{"formula": "monoclinic AgCuSbO3", "sg": "Pc", "xc": "evGW@r2SCAN", "calculated smallest direct gap [eV]": 2.444}
{"formula": "tetragonal strontium nickel oxide SrNi3O4", "sg": "P4/mmm", "xc": "HSE", "remark": "doubtful", "calculated smallest direct gap [eV]": 1.176}
{"formula": "CoCl3", "sg": "R-3", "xc": "QSGW", "calculated smallest direct gap [eV]": 4.889, "median optical excitation energy [eV]": 8.894}
{"formula": "tetragonal francium sodium lithium selenide Fr2NaLiSe2", "sg": "P-4m2", "case": "uniaxial strain ε = -1.5% along [100]", "xc": "HSE", "calculated smallest direct gap [eV]": 2.744, "median optical excitation energy [eV]": 6.474, "total energy per atom referenced to zero strain [meV/atom]": 0.689, "uniaxial stress (tension positive) [GPa]": -0.437}